First-principles data

Within r2SCAN, Bi2LaLi3Te2O12 [I4_1/acd, #142] is found to have a mean atomic volume of 12.6 Å³/atom.
Within r2SCAN+rVV10, Hg4Sb2ONF12 [F-43m, #216] is found to have a mean atomic volume of 14.2 Å³/atom.